Computed values

SnGe7Si4 (Cm) by r2SCAN (remark: doubtful: the gap is so narrow that the bands may be inverted) → average electron effective mass 0.19 m_e
Pb2CGe (P-4m2) by PBE (remark: doubtful) → unit cell dimension c 6.272 Å
WHfO₅ (No. 107), at 3 gigapascals by MACE-MPA-0 (machine-learned potential) → volume per atom 19 Å^3/atom
ordered W₀.₂₅Mo₀.₇₅Se₀.₅Te₁.₅ (No. 8) by r²SCAN+rVV10 (remark: doubtful: it includes the strain energy of another functional's geometry) → ΔHf -0.3 eV atom⁻¹
double perovskite IrLaBa₂O₆ (No. 148), +2.4% biaxial strain in (0001), no Poisson relaxation by HSE06 → largest on-site spin moment 1.306 μ_B
GeTeO₄ (No. 65), at 5 gigapascals by MS2 → hole effective mass (harmonic mean over directions) 0.544 m_e
TiSiO₄ (No. 150) by MS2 → computed Eg 4.1 eV
ordered ZnS₀.₈Se₀.₂ (No. 160), -2% [0001] uniaxial strain by PET-OMat-S (machine-learned potential) → strain-induced change in total energy 3.025 meV per atom, uniaxial stress σ (positive in tension) -2.276 GPa
Ru₂MoTi (No. 123) by MS2 → near-Fermi-level density of states (DOS, window half-width ≈ 0.2 eV) 0.685 states/eV per atom, average Fermi velocity 4.632 10⁵ m/s
Al₂GaAs₃ (No. 156), +1.6% [11̄00] uniaxial strain by GW (G0W0@PBE) → computed minimum direct energy gap 1.805 eV
SnGe6Pb (Pm), +1% biaxial strain in the (100) plane by GFN1-xTB (tight binding) → strain-induced change in total energy 1.618 meV per atom, direction-averaged in-plane stress σip (positive for tension) 0.919 GPa
Pb3ZrTi2O9 (Pm), -0.5% uniaxial strain along [010] by PBEsol → volume per atom 13 Å^3/atom